At the r²SCAN level, a (331)-oriented surface of cubic MnFeCo2 [Fm-3m] shows a surface energy of 2.75 J m⁻². At the r2SCAN+U level, Fe3O4 [Imma] shows a magnetization of 0.62 T. Experimentally, Fe3O4 (Fd-3m) has a saturation magnetisation of 0.599 T.